{"formula": "Zn7S4Te3", "sg": "R3m, no. 160", "xc": "r2SCAN", "calculated bandgap energy [eV]": 0.7}
{"formula": "BeCuF4", "sg": "P21/c, no. 14", "xc": "WC", "calculated bandgap energy [eV]": 0.5}
{"formula": "HfSn2GeO8", "sg": "Cmmm, no. 65", "xc": "HSE06", "calculated bandgap energy [eV]": 3.7}
{"formula": "ScAl5N6", "sg": "P-4m2, no. 115", "case": "under biaxial strain of -1.6% in the (110) plane", "xc": "DD-RSH-CAM", "calculated bandgap energy [eV]": 4.6}
{"formula": "PCl3", "sg": "P63, no. 173", "xc": "r2SCAN+D3(BJ)", "calculated bandgap energy [eV]": 4.4}
{"formula": "TiNi2Si2", "sg": "P4/mbm, no. 127", "xc": "HSE06", "calculated bandgap energy [eV]": 0.0}
{"formula": "Ba2MgCdZn2Se6", "sg": "C2/m", "case": "+1.6% biaxial strain in the (010) plane", "xc": "DD-RSH-CAM", "calculated bandgap energy [eV]": 3.2}
{"formula": "Y4GaAs5", "sg": "Imm2, no. 44", "xc": "HISS+SOC", "calculated bandgap energy [eV]": 2.1}
{"formula": "FrCs3At4", "sg": "Im-3m, no. 229", "xc": "SCAN+rVV10", "calculated bandgap energy [eV]": 3.4}
{"formula": "Ti2VSi2", "sg": "P4/mbm, no. 127", "case": "-1% axial strain in the [110] direction", "xc": "HISS", "calculated bandgap energy [eV]": 0.0}
{"formula": "Ti3CN2", "sg": "P-3m1, no. 164", "xc": "HSE06", "calculated bandgap energy [eV]": 0.0}
{"formula": "Ca2C3", "sg": "Pnnm, no. 58", "xc": "HSE06", "calculated bandgap energy [eV]": 2.3}
{"formula": "ZrPtSn", "sg": "P-62m", "xc": "r2SCAN", "calculated bandgap energy [eV]": 0.0}
{"formula": "Sc2AlN3", "sg": "C2/m, no. 12", "xc": "HSE06", "calculated bandgap energy [eV]": 1.4}
{"formula": "Nb2Fe", "sg": "I4/mcm, no. 140", "xc": "OFR2", "calculated bandgap energy [eV]": 0.0}
{"formula": "TiPdSi", "sg": "Pnma, no. 62", "xc": "HSE06", "calculated bandgap energy [eV]": 0.0}
{"formula": "TaNb2SiC4", "sg": "P3m1", "xc": "HSE06", "calculated bandgap energy [eV]": 0.0}
{"formula": "Pt3Sn", "sg": "P63/mmc, no. 194", "xc": "HSE06", "calculated bandgap energy [eV]": 0.0}
{"formula": "CoSn2", "sg": "I4/mcm", "case": "+2.4% uniaxial strain along [100], other dimensions held", "xc": "LDA+SOC", "calculated bandgap energy [eV]": 0.0}
{"formula": "NaAlSbH", "sg": "P63mc, no. 186", "case": "cell parameters taken from NaAlAsH", "xc": "GW (G₀W₀@HSE06)", "calculated bandgap energy [eV]": 2.1}
{"formula": "VS2", "sg": "R-3m, no. 166", "xc": "TM", "calculated bandgap energy [eV]": 0.0}
{"formula": "Cd3ZnSe4", "sg": "Amm2", "case": "+3.6% shear strain between [010] and [100]", "xc": "GLLB-SC", "calculated bandgap energy [eV]": 1.4}
{"formula": "Sn3SiGe4", "sg": "Cm", "xc": "HSE06", "calculated bandgap energy [eV]": 0.0}
{"formula": "K2NaNbO4", "sg": "I-4", "xc": "HSE06", "calculated bandgap energy [eV]": 5.5}